Calculated properties

| compound | system | functional | remark | result |
|---|---|---|---|---|
| pristine (001) facet of C54-type TiSi2 | Si atom (in C3H9Si; bonded to 3 C, and to Si and Ti of the surface) of reacted SiMe3(OMe) (split into C3H9Si (on Si and Ti) and CH3O (on Ti)), adsorbed at a surface density of 0.64 × 10¹⁴ per cm² | PBEsol ΔSCF on r²SCAN+rVV10 geometries | its lab check passed, but had no case like this; the thin slab distorts; the surface is metastable, as it has a lower form; other products may be lower | core-level Si 2p3/2 binding energy (from the Fermi level, calibrated to one measured line) 100.15 eV; core-level Si 2p3/2 binding-energy shift (relative to the substrate's own line) 0.99 eV |
| clean β-Si3N4(0001) surface | surface Si atom (bonded to 3 N, and to C of the adsorbate; 0.2 Å below the adsorbate-free surface's top heavy atom) beside intact adsorbed Pt(MeCp)Me3, adsorbed at a surface density of 0.67 × 10¹⁴ per cm² | PBEsol ΔSCF on r²SCAN+rVV10 geometries | its lab check passed, but had no case like this; the surface is metastable, as it has a lower form; partly dissociated, with a bond stretched by over 18%; at best metastable, as a reacted form is lower | core-level Si 2p3/2 binding energy (from the vacuum level of the adsorbate-free surface, calibrated to one measured line) 106.45 eV; core-level Si 2p3/2 binding-energy shift (relative to the substrate's own line) -0.28 eV |
| clean CoSi2(111) with the surface stacking sequence Si/Co/Si | surface Si atom (bonded to 3 Co and 3 Si, and to Ta of the adsorbate; level with the adsorbate-free surface's top heavy atom) beside intact adsorbed TaF5, adsorbed at a surface density of 0.91 × 10¹⁴ per cm² | PBEsol ΔSCF on r²SCAN+rVV10 geometries | its lab check passed, but had no case like this; partly dissociated, with a bond stretched by over 18% | core-level Si 2p3/2 binding energy (from the Fermi level, calibrated to one measured line) 98.92 eV; core-level Si 2p3/2 binding-energy shift (relative to the substrate's own line) -0.66 eV |
| p(2×2) asymmetric-dimer reconstruction of clean Si(100) | surface Si atom (bonded to 3 Si, and to N of the adsorbate; 0.3 Å below the adsorbate-free surface's top heavy atom) beside intact adsorbed SiH2(NHtBu)2, adsorbed at a surface density of 0.42 × 10¹⁴ per cm² | HSE06 ΔSCF on r²SCAN+rVV10 geometries | its lab check passed, but had no case like this; at best metastable, as a reacted form is lower | core-level Si 2p3/2 binding energy (from the vacuum level of the adsorbate-free surface, calibrated to one measured line) 105.06 eV; core-level Si 2p3/2 binding-energy shift (relative to the substrate's own line) 0.77 eV |
| (101) face of alpha-cristobalite SiO2 carrying 4.9 hydroxyls per square nanometre as single silanols | Si atom (in C4H12NO3Si; bonded to H, O and N, and to O of the surface) of the adsorbed product of the step O-SiH2(NEt2)* + O3 → O-SiH(NEt2)(OOOH)* (earlier: SiH2(NEt2)2 binds at O-H and loses NEt2 as HNEt2), adsorbed at a surface density of 0.61 × 10¹⁴ per cm² | r²SCAN ΔSCF on r²SCAN+rVV10 geometries | its lab check passed, but had no case like this; the product may have lower forms | core-level Si 2p3/2 binding energy (from the vacuum level of the adsorbate-free surface, calibrated to one measured line) 107.88 eV; core-level Si 2p3/2 binding-energy shift (relative to the substrate's own line) -0.77 eV; initial-state part of the Si 2p3/2 shift (relative to the substrate's own line) -0.53 eV; final-state (screening) part of the Si 2p3/2 shift (relative to the substrate's own line) -0.24 eV |
| monoclinic HfO2(001) after fluorination, with 7.6 F atoms/nm² in bridge sites | Si atom (bonded to 3 H and Si; 2.7 Å above the adsorbate-free surface's top heavy atom) of intact adsorbed Si2H6, adsorbed at a surface density of 0.95 × 10¹⁴ per cm² | r²SCAN ΔSCF on r²SCAN+rVV10 geometries | its lab check passed, but had no case like this; one of several forms of this termination; the surface is metastable, as it has a lower form | core-level Si 2p3/2 binding energy (from the vacuum level of the adsorbate-free surface, calibrated to one measured line) 106.03 eV |
| p(2×2) asymmetric-dimer phase of clean Si0.5Ge0.5(100) | surface Si atom (bonded to 3 Ge, and to Cl of the adsorbate; 0.6 Å below the adsorbate-free surface's top heavy atom) beside intact adsorbed TaCl5, adsorbed at a surface density of 0.82 × 10¹⁴ per cm² | HSE06 ΔSCF on r²SCAN+rVV10 geometries | its lab check passed, but had no case like this; one random arrangement of the alloy; partly dissociated, with a bond stretched by over 18% | core-level Si 2p3/2 binding energy (from the vacuum level of the adsorbate-free surface, calibrated to one measured line) 104.99 eV; core-level Si 2p3/2 binding-energy shift (relative to the substrate's own line) 0.76 eV |
| bare NiSi(010), in the setting Pnma, whose b is the shortest axis | surface Si atom (bonded to 4 Ni and Si, and to Ti of the adsorbate; 0.2 Å above the adsorbate-free surface's top heavy atom) beside intact adsorbed Ti(OiPr)4, coverage 0.44 per nm² | PBEsol ΔSCF on r²SCAN+rVV10 geometries | its lab check passed, but had no case like this; the thin slab distorts; the surface is metastable, as it has a lower form; partly dissociated, with a bond stretched by over 18% | core-level Si 2p3/2 binding energy (from the Fermi level, calibrated to one measured line) 98.99 eV; core-level Si 2p3/2 binding-energy shift (relative to the substrate's own line) -0.78 eV |
| Ir(111) slab with a p(2×2) array of O adatoms in threefold fcc positions (¼ monolayer) | Si atom (bonded to 3 H and N) of intact adsorbed SiH3(NEt2), adsorbed at a surface density of 0.98 × 10¹⁴ per cm² | r²SCAN ΔSCF on r²SCAN+rVV10 geometries | its lab check passed, but had no case like this; at best metastable, as a reacted form is lower | core-level Si 2p3/2 binding energy (from the Fermi level, calibrated to one measured line) 100.70 eV |
| AlN (10-10) face with all top aluminum sites singly occupied by OH and all top nitrogen sites singly occupied by hydrogen | Si atom (in Cl5Si2; bonded to 3 Cl and Si) of the adsorbed product of the step O-H* + Si2Cl6 → O-Si(SiCl3)Cl2* + HCl (SiCl3 = trichlorosilyl), adsorbed at a surface density of 1.08 × 10¹⁴ per cm² | r²SCAN ΔSCF on r²SCAN+rVV10 geometries | its lab check passed, but had no case like this; the surface is metastable, as it has a lower form; the product may have lower forms | core-level Si 2p3/2 binding energy (from the vacuum level of the adsorbate-free surface, calibrated to one measured line) 107.77 eV |